{"compound": "La5Ir2AuIn2", "space_group": "No. 127", "method": "r2SCAN", "nearest-neighbour La–Ir distance [Å]": 2.82, "nearest-neighbour Ir–In distance [Å]": 3.04, "nearest-neighbour La–Au distance [Å]": 3.26}
{"compound": "Pu2ClF6", "space_group": "No. 71", "method": "r2SCAN", "nearest-neighbour Pu–F distance [Å]": 2.28, "nearest-neighbour Pu–Cl distance [Å]": 2.70}
{"compound": "CsK2VBr8", "space_group": "No. 10", "method": "r2SCAN+rVV10", "nearest-neighbour V–Br distance [Å]": 2.48, "Br–Br nearest-neighbor distance [Å]": 2.90, "nearest-neighbour K–Br distance [Å]": 3.23, "nearest-neighbour Cs–Br distance [Å]": 3.76}
{"compound": "LaPdGa2", "space_group": "No. 65", "method": "r2SCAN", "nearest-neighbour Pd–Ga distance [Å]": 2.51, "nearest-neighbour La–Pd distance [Å]": 3.29}
{"compound": "Rb2TlAgBr4", "space_group": "No. 63", "method": "r2SCAN+rVV10", "nearest-neighbour Ag–Br distance [Å]": 2.71, "nearest-neighbour Rb–Br distance [Å]": 3.25, "nearest-neighbour Tl–Br distance [Å]": 3.37}
{"compound": "TbDy(PO4)2", "space_group": "No. 119", "method": "r2SCAN", "nearest-neighbour P–O distance [Å]": 1.54, "nearest-neighbour Dy–O distance [Å]": 2.31, "nearest-neighbour Tb–O distance [Å]": 2.32}
{"compound": "Hf2MoAl", "space_group": "P4/mmm", "method": "r2SCAN", "nearest-neighbour Hf–Al distance [Å]": 2.89, "nearest-neighbour Hf–Mo distance [Å]": 2.89}
{"compound": "C2H3KN10O3", "space_group": "P21/c", "method": "r2SCAN+rVV10", "nearest-neighbour O–H distance [Å]": 0.97, "nearest-neighbour N–H distance [Å]": 1.07, "nearest-neighbour O–N distance [Å]": 1.24, "N–N nearest-neighbor distance [Å]": 1.28, "nearest-neighbour C–N distance [Å]": 1.33, "nearest-neighbour K–O distance [Å]": 2.74}
{"compound": "Sr2RhIrIn4", "space_group": "No. 38", "method": "r2SCAN", "nearest-neighbour Ir–In distance [Å]": 2.78, "nearest-neighbour Rh–In distance [Å]": 2.78, "nearest-neighbour Sr–Rh distance [Å]": 3.02, "nearest-neighbour Sr–Ir distance [Å]": 3.05}
{"compound": "Y4ZnSe2", "space_group": "C2/m", "method": "r2SCAN+rVV10", "nearest-neighbour Y–Se distance [Å]": 2.85, "nearest-neighbour Y–Zn distance [Å]": 2.86}
{"compound": "Sr2RhAgC", "space_group": "P4/mmm", "method": "r2SCAN", "nearest-neighbour Rh–C distance [Å]": 1.93, "nearest-neighbour Sr–C distance [Å]": 2.76, "nearest-neighbour Sr–Ag distance [Å]": 3.36}
{"compound": "Pu2Tc2Ge2C", "space_group": "No. 12", "method": "r2SCAN", "nearest-neighbour Tc–C distance [Å]": 1.93, "nearest-neighbour Tc–Ge distance [Å]": 2.52, "nearest-neighbour Pu–C distance [Å]": 2.66}
{"compound": "La2InSn2", "space_group": "P4/mbm", "method": "r2SCAN", "Sn–Sn nearest-neighbor distance [Å]": 2.89, "nearest-neighbour In–Sn distance [Å]": 3.17, "nearest-neighbour La–Sn distance [Å]": 3.25}
{"compound": "ordered Sr1.5Ca3.5Pt2", "space_group": "No. 12", "method": "r2SCAN", "nearest-neighbour Ca–Pt distance [Å]": 2.88, "nearest-neighbour Sr–Pt distance [Å]": 3.26}
{"compound": "TaMnB3", "space_group": "No. 63", "method": "r2SCAN", "B–B nearest-neighbor distance [Å]": 1.77, "nearest-neighbour Mn–B distance [Å]": 2.14, "nearest-neighbour Ta–B distance [Å]": 2.38}
{"compound": "Cs6H3Br2Cl", "space_group": "No. 12", "method": "r2SCAN+rVV10", "nearest-neighbour Cs–H distance [Å]": 3.18, "nearest-neighbour Cs–Cl distance [Å]": 3.46, "nearest-neighbour Cs–Br distance [Å]": 3.53}
{"compound": "RbPdH2", "space_group": "Cmcm", "method": "r2SCAN", "nearest-neighbour Pd–H distance [Å]": 1.74, "nearest-neighbour Rb–H distance [Å]": 2.99}
{"compound": "VWCr", "space_group": "Cmcm", "method": "r2SCAN", "nearest-neighbour W–Cr distance [Å]": 2.56, "nearest-neighbour V–Cr distance [Å]": 2.57}
{"compound": "CaAu4Zn2Ga", "space_group": "No. 166", "method": "r2SCAN", "nearest-neighbour Au–Zn distance [Å]": 2.59, "nearest-neighbour Au–Ga distance [Å]": 2.65, "nearest-neighbour Ca–Au distance [Å]": 3.11}
{"compound": "Cu2MoO5", "space_group": "C2/m", "method": "r2SCAN", "nearest-neighbour Mo–O distance [Å]": 1.74, "nearest-neighbour Cu–O distance [Å]": 1.89}
{"compound": "SrAgGa", "space_group": "No. 187", "method": "r2SCAN", "nearest-neighbour Ag–Ga distance [Å]": 2.67, "nearest-neighbour Sr–Ag distance [Å]": 3.39}
{"compound": "CaCu(CO3)2", "space_group": "No. 2", "method": "r2SCAN", "nearest-neighbour C–O distance [Å]": 1.26, "nearest-neighbour Cu–O distance [Å]": 1.96, "nearest-neighbour Ca–O distance [Å]": 2.35}
{"compound": "Hg5InI", "space_group": "No. 44", "method": "r2SCAN", "Hg–Hg nearest-neighbor distance [Å]": 2.99, "nearest-neighbour Hg–In distance [Å]": 3.00, "nearest-neighbour In–I distance [Å]": 3.29}
{"compound": "LiPtH2F8", "space_group": "No. 2", "method": "r2SCAN+rVV10", "nearest-neighbour H–F distance [Å]": 0.95, "nearest-neighbour Pt–F distance [Å]": 1.87, "nearest-neighbour Li–F distance [Å]": 1.93}
{"compound": "Y2PdCu2", "space_group": "No. 12", "method": "r2SCAN", "Cu–Cu nearest-neighbor distance [Å]": 2.48, "nearest-neighbour Pd–Cu distance [Å]": 2.53, "nearest-neighbour Y–Pd distance [Å]": 2.90, "nearest-neighbour Y–Cu distance [Å]": 2.91}
{"compound": "NbPt2Cu", "space_group": "No. 59", "method": "r2SCAN", "nearest-neighbour Nb–Pt distance [Å]": 2.66, "nearest-neighbour Pt–Cu distance [Å]": 2.73}
{"compound": "La2IrSi", "space_group": "No. 38", "method": "r2SCAN", "nearest-neighbour Ir–Si distance [Å]": 2.49, "nearest-neighbour La–Si distance [Å]": 3.06, "nearest-neighbour La–Ir distance [Å]": 3.08}
{"compound": "YGeS", "space_group": "No. 129", "method": "r2SCAN", "Ge–Ge nearest-neighbor distance [Å]": 2.66, "nearest-neighbour Y–S distance [Å]": 2.76}
{"compound": "La11Fe4Ga9", "space_group": "No. 65", "method": "r2SCAN", "nearest-neighbour Fe–Ga distance [Å]": 2.74, "nearest-neighbour La–Fe distance [Å]": 2.85, "nearest-neighbour La–Ga distance [Å]": 3.20}
{"compound": "Tl3Pu3TiS8", "space_group": "No. 166", "method": "r2SCAN+rVV10", "nearest-neighbour Ti–S distance [Å]": 2.49, "nearest-neighbour Pu–S distance [Å]": 2.75, "nearest-neighbour Tl–S distance [Å]": 3.16}
{"compound": "RbNaPuO3", "space_group": "No. 11", "method": "r2SCAN", "nearest-neighbour Pu–O distance [Å]": 2.05, "nearest-neighbour Na–O distance [Å]": 2.36, "nearest-neighbour Rb–O distance [Å]": 2.76}
{"compound": "BaCoRuP2", "space_group": "No. 119", "method": "r2SCAN", "nearest-neighbour Co–P distance [Å]": 2.26, "nearest-neighbour Ru–P distance [Å]": 2.26, "nearest-neighbour Ba–P distance [Å]": 3.37}